Compound; Space group; Method; Remark; Result
InBN2; P3m1; PBEsol; doubtful: the cell is unstable against strain in DFT; "elastic modulus C11 30.77 GPa; elastic modulus C12 330.4 GPa; elastic modulus C13 110.0 GPa; elastic modulus C33 563.4 GPa; elastic modulus C44 48.99 GPa"
bcc Ti; -; revPBE; doubtful: the cell is unstable against strain in DFT; "elastic modulus C11 85.20 GPa; elastic modulus C12 112.6 GPa; elastic modulus C44 40.85 GPa"
CdCo2SiO6; P-3m1; MACE-MPA-0 (machine-learned potential); doubtful: it relaxed to a cell whose proportions differ from the given one's by over 8%; "elastic modulus C11 110.4 GPa; elastic modulus C12 125.3 GPa; elastic modulus C13 113.5 GPa; elastic modulus C33 239.5 GPa; elastic modulus C44 41.88 GPa"
Ba2OTe; R-3m; SevenNet-0 (machine-learned potential); -; "elastic modulus C11 46.50 GPa; elastic modulus C12 60.98 GPa; elastic modulus C13 38.32 GPa; elastic modulus C33 85.92 GPa; elastic modulus C44 14.37 GPa"